Calculated properties

Compound & Space group & System & Functional & Remark & Result \\
\hline
amorphous In-Ga-O with In:Ga = 1:5 & - & O atom (neighbours Ga at 1.78 Å (which has 4 O), Ga at 1.78 Å (4 O)), pristine, quenched model 6, 1 eV broadening, energies calibrated against the measured ZnO peak & LAK with a full core hole on r2SCAN geometries & such values missed their lab check; a learned potential made the glass & O K-edge onset energy (σ = 0.25 Mb) 531.51 eV; intensity-weighted mean energy of the O K-edge absorption (528–548 eV) 538.24 eV; photon energy of the 1st of 4 absorption maxima at the oxygen K edge 534.1 eV; energy position of oxygen K-edge XANES peak 2 of 4 536.4 eV; O K-edge photoabsorption peak location (no. 3 of 4) 538.1 eV; O K-edge XAS peak position (4th of 4 peaks) 540.6 eV \\
Cl/Pd(100) with 19.8 Cl atoms nm⁻² adsorbed on the originally clean surface & - & removal of one surface atom as PdCl2(g), lateral cell area of 1.21 nm² & RPBE//r2SCAN+rVV10 & not checked against measurements; a rebuilt layer, which a real surface needn't reach; an upper bound; its electronic state is in doubt; r2SCAN+rVV10's magnetism here may be an artefact & E_rem, lowest value among the sites found, any ligands sourced from the surface 1.58 eV \\
1H-MoS2 monolayer (free-standing) with one upper-face S replaced by O, plus one He atom & - & in its physisorption potential well on the upper side & r2SCAN+rVV10 & - & total magnetic moment μ_tot (spin contribution) 0.00 μB \\
amorphous indium gallium zinc oxide with an atomic ratio of In:Ga:Zn = 2:1:3 & - & O atom (bonded to 4 Zn; 3.03 Å from the defect) at interstitial H (charge -1; as a hydroxyl; nearest metals Zn at 2.4 Å, Zn at 2.5 Å, Ga at 2.5 Å, In at 2.8 Å and Ga at 3.0 Å) & r²SCAN & not checked against measurements; a learned potential made the glass; metals trap two of the electrons, and in HSE06 such forms are almost never as stable as charge +1; includes a lasting rearrangement of the glass; without the cell's charged background, about 0.2 eV higher per unit of positive charge; with the core hole its sign may differ & initial-state ΔBE(O 1s) vs. the O mean in the defect-free film -0.03 eV; initial-state O 1s core-level binding energy shift relative to the same atom in the defect-free structure 0.03 eV \\
a bilayer of α-In2Se3-type In2S3 (fourfold side up) on α-In2Se3-type In2S3 (fourfold side down) sliding from AbBcA BaCcB to AbBcA CbAaC stacking & - & under a vertical pressure of 1 GPa, sites lettered from the bottom, anions in capitals & DFT-LDA & the same calculation in r2SCAN+rVV10 missed its lab check; a layer's own planes slip at some shifts, so it may keep its form only by symmetry & shear domain-wall width w from the Frenkel-Kontorova (FK) model 2.63 nm \\
bare Mo(110) & - & band of the symmetric C-H stretch of CH3 bonded to Si (one mode per cell) at the reacting site after the step SiMe3(NMe2) → SiMe3* + NMe2*, 1.1 nm² cell & r2SCAN+rVV10 & not checked against measurements; the product may have lower forms & infrared intensity per cell for polarization perpendicular to the surface 11 km/mol \\
interstitial H in amorphous In-Ga-O with an In/Ga atomic ratio of 1/2 & - & 180-atom cell, configuration 2, Fermi energy at the conduction band edge, ½H2 reference & DD-PBE0 & a learned potential made the glass; the activation energy is too high, to judge by measurements & E_f + E_m (lowest formation energy, long-range migration barrier), q = +1 0.84 eV \\
hydroxylated anatase TiO2(001), with 4.7 terminal OH per nm² & - & C atom (bonded to 3 H and O; one of 3 alike) of intact adsorbed Si(nPr)(OMe)3, coverage 0.78 per nm² & HSE06 ΔSCF on r2SCAN+rVV10 geometries & not checked against measurements; the real surface's full reconstruction is left out & core-level C 1s binding-energy shift (relative to C bonded to 3 H and O in gaseous Si(nPr)(OMe)3, a mean over 3 such atoms) -0.16 eV \\
wurtzite AlN & P63mc, no. 186 & Ti_{Al}-H_{i} complex, overall spin moment 1 μB when the defect charge is +1, 0 μB when it is 0, metastable arrangement when it is 0 & r²SCAN & one charge is never the lowest (negative U); a lower electronic state was found; such energies were too low in their lab check & E_opt (vertical), electron photoionization to the conduction band from charge 0 1.61 eV; vertical emission energy for radiative capture of a hole by the defect in charge state 0 3.30 eV \\
clean Ru(10-10) surface & - & recoil ejection of Ru from the surface, kick 50° from the outward normal at a random open azimuth to the outermost Ru atom with 8 Ru-Ru bonds to the surface, 0.92 nm² cell at 0 K, single trajectory after a 17.2 eV recoil & r2SCAN molecular dynamics & - & restoring force F acting on the recoiling Ru atom at 14.08 fs 0.79 eV/Å; restoring force F acting on the recoiling Ru atom at 29.16 fs 0.15 eV/Å; restoring force F acting on the recoiling Ru atom at 42.95 fs 2.11 eV/Å; restoring force F acting on the recoiling Ru atom at 58.91 fs 3.07 eV/Å; restoring force F acting on the recoiling Ru atom at 77.38 fs 2.66 eV/Å; restoring force F acting on the recoiling Ru atom at 100.45 fs 2.21 eV/Å \\
elementary step O3(ad) → O2(ad) + O(ad) on acac-modified Ir(111) (ligand density 1.9 nm⁻²) & - & 1.61 nm² cell, acac: acetylacetonate & optB88-vdW//rev-vdW-DF2 & not checked against measurements; an adsorbed state may be short-lived; it may split as it lands & Δ_rE for separately adsorbed species -2.31 eV \\
hydroxylated (0001) surface of α-Al2O3 with a bridging OH density of 15.3 nm⁻² & - & adsorbed product of the step O-H* + O-Hf(OH)3* → (O)2Hf(OH)2* + H2O (earlier: HfCl4 binds at O-H and loses Cl as HCl, then H2O replaces the grafted group's Cl with OH, releasing HCl (three times)), θ = 0.73 nm⁻² & r2SCAN on r2SCAN+rVV10 geometries & the product may have lower forms & change in vacuum level on adsorption (after minus before) 0.09 eV \\
acetylacetone (enol) adsorbed on β-Si3N4(10-10) with 4.5 NH2 and 4.5 NH per nm² & - & molecularly adsorbed at 0.76 per nm² & r2SCAN+rVV10 & at best metastable, as a reacted form is lower in r2SCAN+rVV10 & shortest H···O hydrogen-bond distance (surface N-H donor) 2.13 Å; maximum adsorption-induced O–H bond length change -0.012 Å \\
an adlayer of acac on Al-terminated NiAl(100) & - & 1.0 nm² cell, acac: acetylacetonate & optB88-vdW//rev-vdW-DF2 & not checked against measurements & Ē_f per adsorbate (θ = 1.0 nm⁻², zero of energy: CH4(g), H2O(g), H2(g)) 1.46 eV; Ē_f per adsorbate (θ = 2.0 nm⁻², zero of energy: CH4(g), H2O(g), H2(g)) 1.52 eV; Ē_f per adsorbate (θ = 3.0 nm⁻², zero of energy: CH4(g), H2O(g), H2(g)) 1.67 eV; Ē_f per adsorbate (θ = 4.0 nm⁻², zero of energy: CH4(g), H2O(g), H2(g)) 2.42 eV \\
SiH3Cl* → SiH3* + Cl* on Si-terminated C54-TiSi2(111) with preadsorbed N(CH3)2 at 3.7 nm⁻² & - & simulation cell of 1.36 nm² in the surface plane & optB88-vdW//rev-vdW-DF2 & the same calculation in rev-vdW-DF2 missed its lab check on clean surfaces' barriers; an adsorbed state may be short-lived; it may split as it lands; the layer rearranges into a higher form than its reference, and a lower one may exist & reaction barrier measured from the adsorbed reactant 0.85 eV \\
Al(CH3)2Cl* + RuF5* → Al(CH3)2ClF* + RuF4* step on the (110) surface of RuAl with mixed Al/Ru termination & - & - & optB88-vdW//rev-vdW-DF2 & this method puts whole depositions too far uphill; an adsorbate has partly split & Δ_rE for separately adsorbed species -1.20 eV \\
lone calcium adatom on suspended monolayer 1H-MoSe2 with one oxygen dopant replacing an Se atom of the upper face & - & adsorption site on approach from below & r2SCAN+rVV10 & - & Q_B(Ca) 1.11 e; Hirshfeld-partitioned spin magnetization on Ca 0.56 μB; net spin magnetization 2 μB; r_min(Ca–Se) 2.83 Å \\
Si(100)-(2×1), with one F on each dimer atom & - & etch step (*O)(*Si)(*SiF)SiF + F2(g) → (*O)(*SiF)SiF2 + *SiF (F2 breaking the Si-Si back bond; O inserted in one of its back bonds), 1.18 nm² cell & HSE06-D3(BJ)//r2SCAN+rVV10 & its k-points omit Γ, so the gap may be too wide & calculated thin-slab energy gap before the reaction step, taking surface states into account 2.10 eV; slab HOMO energy vs. vacuum before the reaction step -7.22 eV; slab LUMO energy vs. vacuum before the reaction step -5.11 eV; calculated thin-slab band gap including surface states after the reaction step and removal of any gaseous product 2.07 eV; E_HOMO − E_vac of the slab (after the step, any gaseous product desorbed) -7.22 eV; lowest unoccupied eigenvalue of the reacted slab, referenced to the vacuum level, with no gas-phase products present -5.15 eV \\
a-SiO2 surface with an areal OH density of 4.1 × 10¹⁴ cm⁻² & - & reaction O-H* + O-PO(OMe)2* → (O)2PO(OMe)* + MeOH (later ligand exchange; following O-H* + PO(OMe)3 → O-PO(OMe)2* + MeOH; the grafted P is bonded to one O of the surface), periodic cell with a 1.45 nm² cross section & r2SCAN+rVV10 & one patch of a glass that a learned potential made & E_HOMO − E_vac of the slab after the reaction step with any gaseous product removed -7.73 eV; vacuum-aligned lowest empty level of the slab after reaction and purge of any gaseous product -1.63 eV; difference in surface-normal dipole per cell, reacted surface without any gaseous product minus the step's starting surface (positive towards the vacuum) -0.02 e Å \\
single interstitial La atom in a-Zr2Al2O7 & - & Fermi energy at midgap & DD-PBE0 on r2SCAN geometries & not checked against measurements; a learned potential made the glass & charge state with the lowest formation energy 3 e \\
(010) surface of NiSi (indexed in Pnma with b as the shortest axis), initially clean, following adsorption of 0.9 oxygen atoms per nm² & - & lateral cell area of 1.13 nm² & RPBE//r2SCAN+rVV10 & a rebuilt layer, which a real surface needn't reach; the starting surface has a lower form & work function 4.74 eV; Δφ vs. the unmodified surface 0.19 eV \\
Ga substituting for As near the interface of Al2O3 on In0.5Ga0.5As(110) & - & 9.1 Å into the In0.5Ga0.5As from interface 2, the lower (110) face of In0.5Ga0.5As against Al2O3, at a site bonded to 2 Ga + 2 In, Fermi level at the VBM of In0.5Ga0.5As, against α-Ga and grey As & HSE & one site in one model; a hybrid's energy for a metal is a doubtful reference; not checked against measurements & E^f (q = +2) 2.62 eV; E^f (q = +1) 2.39 eV; E^f (q = 0) 2.31 eV; E^f (q = -1) 2.75 eV; E^f (q = -2) 3.27 eV \\
the aqueous cleavage of the Si-N bond of Si(NH2)2F-N(SiH3)2 (a cluster model of silicon nitride) by water (helped by NH3) & - & 3 further explicit waters, etchant at 1 mol/L, associative path & ωB97M-V/SMD//B3LYP-D4 & this method missed its lab check & G(product complex) − G(separated reactants) at 25 °C -41.7 kJ mol⁻¹ \\
CHCCHCCHO(a) → CHCCHCCO(a) + H(a) on the Rh(100) facet & - & - & optB88-vdW//rev-vdW-DF2 & not checked against measurements & Δ_rE for separately adsorbed species 0.02 eV \\